Computed values

crystal; system; theory; remark; excess specific resistance relative to the clean boundary [fΩ m²]; areal resistance [fΩ m²]; mean electron reflection probability [%]; Landauer conductance per unit area [×10¹⁵ S/m²]
(111)-twinned MnP-type NiSi with Si replaced by Cu at the twin boundary; 2.63 solute atoms per nm²; LAK + Landauer transport; "the same calculation in r2SCAN missed its lab check on pure metals' clean boundaries; the solute hardly binds there; the solute's site lies off the boundary plane; may not be converged"; 0.070; 1.69; 50.7; 0.2995